DFT results

compound & symmetry & system & method & remark & result \\
\hline
lead cadmium telluride (Pb$_{3}$CdTe$_{4}$) & Cmmm & Li incorporated on the Pb sublattice (site 2 of 2), 1 in 12 & optB88-vdW & doubtful: it includes the strain energy of another functional's geometry & substitution energy -0.2 eV \\
lanthanum gold sulfide (LaAuS$_{2}$) & C2/m & (010) slab, 6.9 Å film & MACE-MPA-0 (machine-learned potential) & - & surface energy per unit area 0.5 J/m^2 \\
Mn4Si2Y & Cmmm & - & r2SCAN+rVV10 & doubtful: it includes the strain energy of another functional's geometry & heat of formation -0.3 eV per atom \\
intermetallic Ca$_{3}$PtZn$_{8}$ & R$\bar{3}$m & Cu incorporated on the Zn sublattice (6-fold site), 1 in 32 & r2SCAN & - & substitution energy 0.1 eV \\
(100)-oriented intermetallic Pd$_{4}$AuIn surface & C2/m & 12.6 Å film & vdW-DF-C09 & doubtful: it includes the strain energy of another functional's geometry & surface energy per unit area 2.0 J/m^2 \\
Hf3AlN & Cmcm & - & r2SCAN & - & density of states within about 0.4 eV of the Fermi energy 0.463 states/eV per atom \\
ordered Hf$_{0.2}$Ti$_{0.8}$Te$_{2}$ & P$\bar{3}$m1 & neutral Te vacancy (site 5 of 5), 45-atom cell & r2SCAN+D3(BJ)-ATM & - & density of states within about 0.4 eV of the Fermi energy 0.514 states/eV per atom \\
W4Mo3C7 & P-6m2 & - & HSE06 & - & heat of formation -0.2 eV per atom \\